When Ba₂Sr₄MgIn (space group P4mm) is calculated with PET-OMat-S (machine-learned potential), the mixing energy relative to BaSr₂Mg and BaSr₂In in the P4mm structure is 5.188 meV/atom.